Calculations on Ti3Ag2 (space group I4/mmm) with r²SCAN+SOC yield a density of states N(E) averaged over approximately E$_{F}$ ± 0.4 eV of 1.036 states/eV per atom. With WC, we obtain for a CaRh$_{2}$GaGe(100) slab (space group I4mm) (10.4 Å slab) (remark: doubtful: it includes the strain energy of another functional's geometry) a surface energy of 1.58 J/m².